DFT results

PBEsol predicts that wurtzite AlN co-doped with Ca (16.7% of cation sites) and Si (16.7% of cation sites) (stress-free, single Al32Ca8Si8N48 special quasirandom structure, collective polarization reversal through the hexagonal-BN-like intermediate) (remark: the same calculation in r2SCAN+rVV10 missed its lab check; real films switch at far lower fields) has an intrinsic E_c from the steepest slope of the path (forward) of 32.5 MV/cm and an intrinsic E_c from the steepest slope of the path (backward) of 33.0 MV/cm.
ωB97M-V//ωB97X-D3(BJ) predicts that the dissociative (e,2e) ionization of gas-phase In(OSiH3) to In⁺ and neutral SiH3O (remark: not checked against measurements) has a thermochemical onset at 0 K of 10.14 eV.